Task: estimate the r²SCAN result for tungsten atom in place of scandium at the Σ5 [001](310) symmetric tilt grain boundary in L12 Al₃Sc (1.06 nm² per solute atom) (remark: not checked against measurements).
Answer: solute binding energy at the most stable site relative to a substitutional site in bulk Al₃Sc, negative if bound -0.78 eV